Calculated properties

[r2SCAN+rVV10] substrate-free film with 10 layers of cations cut parallel to (010) from a theta-phase Al₂O₃ crystal (C2/m), indexing cell 11.8 Å × 2.9 Å × 5.6 Å, HF uptake of 3 per 64 Å² per side (remark: the same calculation in HSE06 missed its lab check; sensitive to the arrangement of H; the k-mesh can miss a band edge): ionisation energy (from the bulk band edge, mean of both faces) = 8.27 eV